GaIn₃Au₄Hf₄ (space group P-43m) by DFT (LDA) (remark: doubtful: it includes the strain energy of another functional's geometry) → ΔE_mix vs. F-43m HfAuIn and F-43m HfAuGa 6.733 meV/atom